* potassium cobalt antimonide (KCo2Sb2) (I4/mmm, no. 139): PBEsol net magnetization 0.00 Bohr magnetons per atom
* intermetallic Ni2PdBe2 (P4/mmm, no. 123): r²SCAN net magnetization 0.00 Bohr magnetons per atom
* silver copper fluoride (AgCuF4) (P2_1/c, no. 14): r²SCAN+rVV10 net magnetization 0.33 Bohr magnetons per atom
* t-lithium iron(III) oxide (Pna2_1, no. 33): HSE06 net magnetization 0.00 Bohr magnetons per atom
* intermetallic Lu2TlPb2 (I4/mmm, no. 139): r²SCAN net magnetization 0.00 Bohr magnetons per atom
* BaAgF6 (C2/m): r²SCAN net magnetization 0.00 Bohr magnetons per atom
* potassium mercury nickel selenide (K2Hg2NiSe4) (C2/m, no. 12): r²SCAN+rVV10 net magnetization 0.00 Bohr magnetons per atom
* CuB3As2S2 (Pmn21): r²SCAN net magnetization 0.00 Bohr magnetons per atom
* beryllium chloride (BeCl2) (Pn-3m, no. 224): r²SCAN0 net magnetization 0.00 Bohr magnetons per atom
* Y2MgCo (Pmn21): PBE net magnetization 0.00 Bohr magnetons per atom
* yttrium iridium silicide (Y2Ir3Si5) (Ibam, no. 72): PBE net magnetization 0.00 Bohr magnetons per atom
* O1-nickel dioxide (P-3m1, no. 164): r²SCAN+rVV10 net magnetization 0.00 Bohr magnetons per atom